When Se migration by the vacancy mechanism in C in Fd-3m (diamond-cubic, on C's site, paired with a vacancy of C, charge 0) is calculated with r2SCAN (remark: r2SCAN's barrier changed by +0.40 eV from the smaller supercell to the larger, so it may not be converged in the cell's size; The program warned of excitonic_instability at the lowest form or on the highest hop, so an electronic state may not be the lowest; At the highest saddle the closed shell isn't the lowest electronic state), the 3D migration energy barrier Em is 8.86 eV.
When Cr_{Al} in orthorhombic Ba₂Al₂O₅ in Imma is calculated with HSE06 (remark: The perfect crystal gains by a distortion that a defect or a carrier set off in another calculation, so it is probably unstable at 0 K, and these numbers are for the undistorted form), the (−2/−1) defect level above the top of the valence band is 3.39 eV and the (−2/−1) defect level below the bottom of the conduction band is 0.77 eV.
When the (010) face of monoclinic BaZrSi₂O₇ in P2₁/c (Zr-terminated, with Ba beneath) is calculated with r2SCAN, the calculated electronic band gap of the surface is 3.10 eV.
When Li_{Mg} in rhombohedral ordered Mg₀.₅Cd₀.₅Te in R3m is calculated with HSE06, the (−1/0) defect level above the top of the valence band is 0.11 eV and the (−1/0) defect level below the bottom of the conduction band is 2.11 eV.
When Al_{Mg} in hexagonal MgCN₂ in P6₃/mmc (at the allowed chemical potentials that minimize its formation energy) is calculated with r2SCAN with HSE06 band edges (remark: further charges may be stable), the defect formation energy at the valence band maximum (q = +1) is -0.35 eV, the defect formation energy at the valence band maximum (q = 0) is 3.09 eV and the defect formation energy at the valence band maximum (q = -1) is 7.02 eV.
When the (110) face of orthorhombic CsTaB₂O₆ in Pmn2₁ (BO₂-terminated, with 2 O beneath, from the bulk band edges) is calculated with HSE06, the ionization potential is 7.0 eV.
When Si_{B} in high-temperature Y(BH₄)₃ (Δμ from equilibrium with the host's decomposition products) is calculated with r2SCAN with HSE06 band edges, the defect formation energy at mid-gap is 1.13 eV.
When the (100) face of orthorhombic Ca₂PO₃N in Pnma (CaN-terminated, with a half layer of O, P and Ca beneath) is calculated with r2SCAN, the Ca surface-atom displacement along the outward normal, referenced to the slab center is 0.03 angstrom and the N surface-atom displacement along the outward normal, referenced to the slab center is -0.26 angstrom.